- V₃Mo₂Ru (P4/mmm): r2SCAN volume 14.0 Å3/atom
- Cs₂Li₂HfSe₄ (C222): r²SCAN+rVV10 distance to the convex hull 16 meV atom⁻¹, cohesive energy E_c 4.02 eV per atom, D_calc 4.60 g cm⁻³, E_form (SOC) -1.540 eV per atom
- Ca₂CeCl₈ (C2/m): r²SCAN+rVV10 avg. Bader charge (Ca) 1.62 e, avg. Bader charge (Ce) 2.23 e, avg. Bader charge (Cl) -0.68 e
- ZrIn₂ (I4₁/amd): r2SCAN ρλ along the worst axis 33.2 ×10⁻¹⁶ Ω m²